Relaxed structures from a DFT study of Ir on Si's site at the 30° Shockley partial in Si (Fd-3m)

They can include metastable forms and reference structures, such as a clean host or a free molecule. Learned potentials proposed many of the starting structures, and made any amorphous part.

The defect in the dipole's cell (IrSi575, net moment 1 μB), relaxed in r2SCAN:
576
Lattice="20.5541 -18.8822 0.9265 19.5229 18.8822 -0.7957 0 0 15.3992" pbc="T T T"
Si 11.996 9.029 -0.307
Si 27.565 9.824 -0.271
Si 16.502 5.886 -0.151
Si 25.383 6.669 -0.178
Si 25.361 9.019 -0.188
Si 14.236 9.81 -0.196
Si 14.26 12.178 -0.178
Si 16.553 3.529 -0.088
Si 23.227 3.528 -0.073
Si 23.173 5.881 -0.126
Si 18.727 6.666 -0.123
Si 18.708 9.023 -0.138
Si 20.931 9.806 -0.135
Si 20.939 12.163 -0.105
Si 23.158 12.949 -0.132
Si 16.502 12.954 -0.114
Si 23.192 15.306 -0.065
Si 21.02 2.738 -0.048
Si 16.559 15.314 -0.041
Si 18.801 16.108 -0.016
Si 12.379 -0.411 0.138
Si 14.551 0.389 0.064
Si 21.12 0.384 0.06
Si 12.421 -2.779 0.261
Si 25.759 -2.747 0.254
Si 28.089 -6.66 0.409
Si 10.286 -6.035 0.43
Si 10.283 -3.727 0.432
Si 30.329 -3.443 0.446
Si 30.325 -5.835 0.508
Si 8.046 -6.726 0.552
Si 5.875 -2.772 0.67
Si 32.6 -2.715 0.83
Si 5.95 -0.39 0.851
Si 3.785 0.415 0.945
Si 39.551 -0.405 1.067
Si 37.36 0.399 1.119
Si 4.061 2.772 1.172
Si 6.331 3.533 1.25
Si 32.82 -0.375 1.281
Si 6.373 5.898 1.328
Si 33.115 3.609 1.431
Si 33.133 5.947 1.475
Si 8.624 6.649 1.526
Si 28.7 6.717 1.606
Si 28.683 9.055 1.625
Si 10.871 9.841 1.588
Si 9.185 -0.624 1.716
Si 10.951 2.694 1.683
Si 30.906 2.874 1.65
Si 13.138 5.879 1.683
Si 26.505 5.895 1.736
Si 15.361 9.029 1.74
Si 24.254 9.798 1.749
Si 13.175 3.516 1.763
Si 26.549 3.542 1.787
Si 19.844 5.879 1.811
Si 15.37 6.667 1.759
Si 22.061 6.662 1.8
Si 22.039 9.016 1.787
Si 17.592 9.809 1.785
Si 24.253 12.148 1.774
Si 17.608 12.169 1.813
Si 19.837 12.954 1.829
Si 28.83 -0.379 1.943
Si 24.479 0.388 1.939
Si 17.68 2.743 1.861
Si 24.351 2.742 1.852
Si 19.898 3.524 1.867
Si 19.887 15.312 1.901
Si 22.112 16.108 1.884
Si 15.596 -0.399 2.038
Si 22.274 -0.403 1.976
Si 11.246 0.367 2.036
Si 17.802 0.39 2
Si 17.964 -16.114 2.094
Si 20.189 -15.317 2.077
Si 20.238 -12.96 2.148
Si 20.177 -3.536 2.108
Si 15.723 -2.752 2.121
Si 22.395 -2.755 2.118
Si 15.821 -12.156 2.198
Si 22.467 -12.174 2.175
Si 15.817 -9.808 2.218
Si 22.483 -9.817 2.21
Si 18.032 -9.025 2.174
Si 18.013 -6.672 2.172
Si 24.707 -6.678 2.229
Si 13.566 -5.904 2.234
Si 20.231 -5.889 2.165
Si 13.525 -3.551 2.187
Si 26.902 -3.528 2.221
Si 11.381 -9.065 2.338
Si 24.714 -9.039 2.26
Si 26.939 -5.891 2.306
Si 9.169 -2.884 2.325
Si 29.126 -2.705 2.302
Si 30.89 0.614 2.263
Si 29.193 -9.851 2.416
Si 11.372 -6.727 2.365
Si 31.45 -6.658 2.467
Si 6.941 -5.956 2.498
Si 6.96 -3.617 2.545
Si 33.7 -5.904 2.664
Si 33.744 -3.539 2.738
Si 7.256 0.366 2.699
Si 36.013 -2.772 2.818
Si 2.715 -0.405 2.861
Si 0.525 0.402 2.912
Si 36.289 -0.417 3.038
Si 34.124 0.383 3.13
Si 7.478 2.707 3.155
Si 34.198 2.765 3.306
Si 32.027 6.717 3.42
Si 9.749 3.433 3.539
Si 29.792 3.716 3.542
Si 9.754 5.825 3.482
Si 29.787 6.024 3.542
Si 11.994 9.031 3.537
Si 11.989 6.649 3.581
Si 27.581 9.81 3.582
Si 14.319 2.736 3.729
Si 27.653 2.767 3.714
Si 16.496 5.882 3.701
Si 23.183 5.88 3.722
Si 18.722 6.664 3.728
Si 25.394 6.672 3.67
Si 18.708 9.022 3.712
Si 25.368 9.022 3.663
Si 14.233 9.814 3.652
Si 20.932 9.807 3.715
Si 14.254 12.184 3.677
Si 20.945 12.165 3.743
Si 16.496 12.956 3.741
Si 23.167 12.951 3.716
Si 27.695 0.399 3.84
Si 21.027 2.738 3.801
Si 16.545 3.524 3.767
Si 23.235 3.525 3.775
Si 16.548 15.316 3.818
Si 23.215 15.31 3.779
Si 18.787 16.109 3.84
Si 18.956 -0.397 3.916
Si 25.524 -0.402 3.913
Si 14.439 0.386 3.947
Si 21.161 0.384 3.899
Si 21.274 -16.112 3.996
Si 16.882 -15.313 4.042
Si 23.512 -15.309 4.032
Si 16.845 -3.536 4.045
Si 19.054 -2.751 4.022
Si 12.226 -0.429 4.045
Si 16.916 -12.957 4.105
Si 23.568 -12.943 4.111
Si 19.135 -12.17 4.08
Si 19.133 -9.814 4.096
Si 14.697 -9.026 4.145
Si 21.352 -9.03 4.132
Si 14.686 -6.678 4.147
Si 21.343 -6.677 4.099
Si 16.895 -5.886 4.093
Si 23.571 -5.902 4.137
Si 23.523 -3.546 4.066
Si 12.414 -2.775 4.119
Si 25.743 -2.749 4.108
Si 25.813 -12.183 4.172
Si 12.497 -9.834 4.233
Si 25.821 -9.819 4.208
Si 28.07 -9.04 4.316
Si 28.09 -6.661 4.258
Si 10.243 -5.915 4.288
Si 10.224 -3.554 4.297
Si 30.343 -3.453 4.29
Si 8.044 -6.726 4.404
Si 30.33 -5.841 4.353
Si 5.917 -2.791 4.512
Si 6.131 -0.428 4.637
Si 32.628 -2.733 4.66
Si 3.923 0.395 4.745
Si 30.934 0.61 4.719
Si 32.986 -0.402 5.029
Si 39.492 -0.404 4.957
Si 37.299 0.399 5.022
Si 4.083 2.76 5.005
Si 6.347 3.521 5.08
Si 6.386 5.889 5.167
Si 33.132 3.612 5.252
Si 33.139 5.949 5.321
Si 30.932 2.863 5.373
Si 8.632 6.647 5.368
Si 10.876 9.843 5.434
Si 10.923 2.681 5.547
Si 13.128 5.869 5.536
Si 28.696 6.72 5.505
Si 28.687 9.057 5.503
Si 13.159 3.501 5.617
Si 26.541 3.543 5.638
Si 26.499 5.896 5.593
Si 15.362 6.66 5.61
Si 22.063 6.662 5.646
Si 15.357 9.024 5.587
Si 22.038 9.015 5.636
Si 17.591 9.805 5.633
Si 24.253 9.796 5.598
Si 24.249 12.145 5.629
Si 28.986 -0.361 5.693
Si 17.686 2.742 5.708
Si 24.344 2.74 5.71
Si 19.901 3.525 5.714
Si 19.846 5.88 5.658
Si 17.612 12.165 5.66
Si 19.841 12.953 5.676
Si 19.895 15.311 5.743
Si 22.122 16.11 5.723
Si 15.632 -0.401 5.844
Si 17.829 0.389 5.822
Si 24.441 0.385 5.834
Si 20.181 -15.315 5.934
Si 22.245 -0.41 5.856
Si 17.954 -16.113 5.953
Si 20.234 -12.958 6
Si 15.825 -12.152 6.043
Si 22.451 -12.148 6.046
Si 18 -9.016 6.002
Si 18.001 -6.668 6.018
Si 20.222 -5.904 6.018
Si 13.532 -3.556 6.037
Si 20.171 -3.544 5.96
Si 15.729 -2.754 5.965
Si 22.387 -2.766 5.972
Si 11.089 0.348 5.986
Si 15.794 -9.807 6.06
Si 22.41 -9.766 6.121
Si 24.686 -9.031 6.133
Si 24.712 -6.673 6.077
Si 13.573 -5.908 6.079
Si 26.916 -3.515 6.066
Si 29.152 -2.692 6.137
Si 11.387 -9.068 6.169
Si 11.377 -6.731 6.168
Si 26.947 -5.882 6.152
Si 29.203 -9.852 6.258
Si 31.446 -6.656 6.32
Si 9.142 -2.873 6.303
Si 6.935 -5.959 6.352
Si 6.942 -3.621 6.424
Si 33.692 -5.897 6.522
Si 33.731 -3.528 6.604
Si 35.994 -2.763 6.677
Si 2.778 -0.402 6.657
Si 0.585 0.403 6.721
Si 7.09 0.395 6.652
Si 36.154 -0.398 6.934
Si 9.141 -0.621 6.96
Si 33.948 0.426 7.042
Si 7.448 2.725 7.025
Si 34.164 2.79 7.163
Si 9.747 5.831 7.336
Si 32.03 6.716 7.268
Si 9.733 3.442 7.395
Si 29.849 3.541 7.378
Si 29.83 5.903 7.384
Si 11.986 6.65 7.431
Si 11.995 9.03 7.385
Si 27.566 9.824 7.432
Si 16.501 5.887 7.549
Si 25.383 6.669 7.523
Si 25.362 9.018 7.514
Si 14.235 9.81 7.499
Si 14.26 12.178 7.521
Si 27.845 0.411 7.633
Si 14.331 2.736 7.575
Si 27.658 2.759 7.556
Si 16.552 3.53 7.614
Si 23.227 3.527 7.627
Si 23.173 5.88 7.574
Si 18.727 6.666 7.577
Si 18.708 9.023 7.562
Si 20.931 9.806 7.565
Si 20.939 12.163 7.594
Si 23.158 12.95 7.567
Si 16.502 12.954 7.585
Si 23.193 15.307 7.634
Si 25.63 -0.409 7.732
Si 21.019 2.736 7.652
Si 16.56 15.314 7.658
Si 18.801 16.109 7.682
Si 21.29 -16.109 7.838
Si 12.379 -0.411 7.839
Si 18.915 -0.404 7.779
Si 14.551 0.389 7.765
Si 21.119 0.381 7.76
Si 16.869 -15.304 7.896
Si 23.53 -15.318 7.864
Si 23.584 -12.958 7.945
Si 19.15 -12.138 7.924
Si 19.179 -9.756 7.879
Si 21.334 -6.778 7.925
Si 16.89 -5.891 7.949
Si 23.517 -3.563 7.914
Si 16.838 -3.538 7.9
Si 19.049 -2.759 7.874
Si 16.919 -12.94 7.956
Si 25.827 -12.192 8.012
Si 25.849 -9.824 8.044
Si 14.706 -9.032 8.007
Si 14.68 -6.682 8.003
Si 23.564 -5.938 7.988
Si 12.421 -2.779 7.962
Si 25.749 -2.764 7.953
Si 12.492 -9.82 8.091
Ir 21.381 -9.078 8.065
Si 28.088 -6.66 8.107
Si 10.287 -6.035 8.131
Si 10.283 -3.727 8.133
Si 30.329 -3.443 8.145
Si 28.087 -9.041 8.156
Si 30.324 -5.835 8.206
Si 8.047 -6.726 8.253
Si 5.877 -2.772 8.37
Si 32.6 -2.714 8.529
Si 5.951 -0.391 8.55
Si 3.787 0.412 8.642
Si 39.552 -0.404 8.766
Si 37.362 0.404 8.817
Si 4.065 2.767 8.865
Si 6.334 3.531 8.947
Si 32.822 -0.372 8.98
Si 6.38 5.896 9.025
Si 33.117 3.611 9.13
Si 33.137 5.95 9.174
Si 8.629 6.649 9.223
Si 30.908 2.875 9.349
Si 28.7 6.716 9.306
Si 28.687 9.054 9.328
Si 10.88 9.842 9.283
Si 9.185 -0.624 9.416
Si 10.95 2.694 9.382
Si 13.137 5.88 9.382
Si 26.505 5.894 9.435
Si 15.358 9.03 9.438
Si 24.253 9.799 9.448
Si 13.174 3.517 9.462
Si 26.548 3.54 9.486
Si 19.843 5.878 9.51
Si 15.369 6.668 9.459
Si 22.06 6.662 9.5
Si 22.038 9.016 9.487
Si 17.59 9.81 9.484
Si 24.253 12.148 9.474
Si 17.607 12.17 9.513
Si 19.837 12.954 9.528
Si 28.831 -0.378 9.643
Si 24.477 0.384 9.639
Si 17.681 2.74 9.561
Si 24.35 2.739 9.551
Si 19.898 3.523 9.567
Si 19.887 15.312 9.6
Si 22.112 16.11 9.583
Si 15.596 -0.401 9.739
Si 22.273 -0.409 9.674
Si 11.246 0.368 9.736
Si 17.803 0.387 9.7
Si 17.968 -16.108 9.792
Si 20.192 -15.304 9.773
Si 20.246 -12.942 9.841
Si 20.185 -3.558 9.797
Si 15.724 -2.754 9.823
Si 22.396 -2.764 9.816
Si 15.827 -12.153 9.897
Si 22.48 -12.176 9.873
Si 15.84 -9.806 9.91
Si 22.569 -9.81 9.935
Si 18.069 -9.019 9.859
Si 18.013 -6.672 9.872
Si 24.714 -6.686 9.93
Si 13.569 -5.906 9.937
Si 20.24 -5.928 9.857
Si 13.526 -3.553 9.888
Si 26.903 -3.529 9.92
Si 11.387 -9.065 10.044
Si 24.78 -9.043 9.987
Si 26.943 -5.891 10.006
Si 9.169 -2.884 10.025
Si 29.127 -2.704 10
Si 30.891 0.616 9.961
Si 29.206 -9.851 10.111
Si 11.374 -6.727 10.067
Si 31.452 -6.657 10.165
Si 6.941 -5.956 10.197
Si 6.96 -3.617 10.245
Si 33.701 -5.903 10.362
Si 33.745 -3.537 10.437
Si 7.256 0.366 10.398
Si 36.014 -2.77 10.516
Si 2.715 -0.403 10.56
Si 0.525 0.405 10.61
Si 36.291 -0.415 10.736
Si 34.126 0.385 10.829
Si 7.478 2.706 10.855
Si 34.201 2.767 11.005
Si 32.03 6.718 11.119
Si 9.749 3.434 11.239
Si 29.793 3.717 11.241
Si 9.755 5.825 11.182
Si 29.789 6.026 11.241
Si 11.995 9.031 11.237
Si 11.99 6.65 11.281
Si 27.581 9.809 11.281
Si 14.318 2.736 11.428
Si 27.655 2.768 11.413
Si 16.495 5.882 11.4
Si 23.183 5.879 11.421
Si 18.721 6.664 11.427
Si 25.393 6.672 11.369
Si 18.706 9.022 11.411
Si 25.367 9.022 11.362
Si 14.233 9.815 11.352
Si 20.93 9.807 11.414
Si 14.254 12.185 11.376
Si 20.944 12.165 11.442
Si 16.496 12.956 11.441
Si 23.166 12.952 11.415
Si 27.697 0.401 11.539
Si 21.027 2.737 11.499
Si 16.544 3.524 11.466
Si 23.235 3.524 11.474
Si 16.548 15.316 11.517
Si 23.214 15.31 11.479
Si 18.788 16.109 11.539
Si 18.96 -0.408 11.611
Si 25.525 -0.401 11.613
Si 14.438 0.386 11.646
Si 21.162 0.382 11.597
Si 21.275 -16.108 11.692
Si 16.885 -15.31 11.741
Si 23.52 -15.321 11.725
Si 16.849 -3.541 11.747
Si 19.061 -2.766 11.716
Si 12.225 -0.429 11.745
Si 16.922 -12.954 11.804
Si 23.583 -12.961 11.806
Si 19.141 -12.166 11.777
Si 19.159 -9.811 11.792
Si 14.725 -9.028 11.849
Si 21.383 -9.033 11.827
Si 14.693 -6.68 11.849
Si 21.356 -6.683 11.802
Si 16.902 -5.893 11.798
Si 23.58 -5.902 11.835
Si 23.527 -3.546 11.766
Si 12.414 -2.775 11.819
Si 25.746 -2.748 11.807
Si 25.827 -12.188 11.871
Si 12.516 -9.834 11.934
Si 25.885 -9.824 11.92
Si 28.113 -9.039 12.022
Si 28.098 -6.66 11.958
Si 10.243 -5.915 11.989
Si 10.224 -3.554 11.997
Si 30.346 -3.451 11.989
Si 8.044 -6.726 12.104
Si 30.334 -5.839 12.053
Si 5.917 -2.791 12.212
Si 6.131 -0.428 12.337
Si 32.63 -2.732 12.358
Si 3.924 0.393 12.446
Si 30.936 0.612 12.417
Si 32.987 -0.402 12.727
Si 39.492 -0.404 12.655
Si 37.299 0.399 12.721
Si 4.085 2.757 12.708
Si 6.348 3.519 12.782
Si 6.39 5.886 12.87
Si 33.134 3.614 12.951
Si 33.142 5.951 13.02
Si 30.934 2.865 13.071
Si 8.635 6.646 13.071
Si 10.886 9.843 13.141
Si 10.922 2.681 13.247
Si 13.127 5.87 13.236
Si 28.697 6.721 13.204
Si 28.69 9.058 13.2
Si 13.158 3.502 13.317
Si 26.543 3.546 13.337
Si 26.5 5.898 13.292
Si 15.362 6.66 13.31
Si 22.062 6.662 13.345
Si 15.355 9.024 13.287
Si 22.037 9.015 13.334
Si 17.589 9.805 13.333
Si 24.251 9.796 13.297
Si 24.248 12.145 13.327
Si 28.988 -0.358 13.392
Si 17.687 2.74 13.405
Si 24.346 2.743 13.409
Si 19.901 3.524 13.413
Si 19.846 5.879 13.357
Si 17.611 12.165 13.359
Si 19.841 12.953 13.375
Si 19.894 15.311 13.443
Si 22.122 16.109 13.424
Si 15.632 -0.402 13.543
Si 17.83 0.385 13.518
Si 24.444 0.389 13.533
Si 20.183 -15.315 13.633
Si 22.249 -0.405 13.555
Si 17.955 -16.113 13.652
Si 20.237 -12.957 13.699
Si 15.829 -12.153 13.743
Si 22.468 -12.172 13.726
Si 18.046 -9.025 13.724
Si 18.016 -6.673 13.724
Si 20.233 -5.893 13.717
Si 13.534 -3.557 13.735
Si 20.176 -3.54 13.661
Si 15.731 -2.755 13.664
Si 22.392 -2.757 13.67
Si 11.088 0.349 13.686
Si 15.828 -9.804 13.768
Si 22.494 -9.815 13.762
Si 24.728 -9.034 13.81
Si 24.718 -6.671 13.777
Si 13.575 -5.91 13.778
Si 26.919 -3.512 13.766
Si 29.155 -2.69 13.836
Si 11.391 -9.068 13.864
Si 11.378 -6.732 13.867
Si 26.952 -5.88 13.852
Si 29.219 -9.853 13.97
Si 31.448 -6.655 14.021
Si 9.141 -2.873 14.003
Si 6.934 -5.959 14.052
Si 6.941 -3.621 14.123
Si 33.693 -5.896 14.222
Si 33.731 -3.528 14.303
Si 35.994 -2.763 14.377
Si 2.778 -0.402 14.359
Si 0.585 0.401 14.421
Si 7.09 0.395 14.353
Si 36.153 -0.399 14.633
Si 9.14 -0.621 14.66
Si 33.945 0.422 14.742
Si 7.447 2.724 14.727
Si 34.159 2.784 14.863
Si 9.746 5.83 15.038
Si 32.03 6.717 14.967
Si 9.732 3.442 15.096
Si 29.851 3.544 15.077
Si 29.832 5.905 15.083
Si 11.985 6.649 15.133
Si 27.85 0.418 15.332
Si 14.332 2.736 15.273
Si 27.661 2.764 15.255
Si 25.637 -0.397 15.431
Si 21.289 -16.113 15.538
Si 18.915 -0.4 15.477
Si 16.862 -15.316 15.596
Si 23.529 -15.321 15.566
Si 23.582 -12.962 15.647
Si 19.132 -12.172 15.631
Si 16.893 -5.892 15.648
Si 16.84 -3.538 15.598
Si 23.533 -3.537 15.614
Si 19.048 -2.752 15.573
Si 16.909 -12.958 15.657
Si 25.824 -12.192 15.713
Si 19.146 -9.815 15.65
Si 25.846 -9.823 15.747
Si 14.707 -9.032 15.702
Si 21.369 -9.03 15.678
Si 14.682 -6.683 15.701
Si 21.355 -6.675 15.65
Si 23.582 -5.895 15.684
Si 12.493 -9.819 15.786
Si 28.085 -9.041 15.859
